DFT results

1. Rb2MnTiS4 in Fddd: r2SCAN+rVV10 average electron effective mass 2.70 m₀
2. SnTaRu2 in I4/mmm: r2SCAN intraband plasma frequency 3.39 eV, root-mean-square Fermi velocity 4.37 ×10⁵ m/s, interconnect figure of merit ρλ 19.1 ×10⁻¹⁶ Ω m², minimum plasma energy ħω_p 1.98 eV, largest intraband plasma frequency 3.90 eV, best-axis ρλ 14.4 ×10⁻¹⁶ Ω m²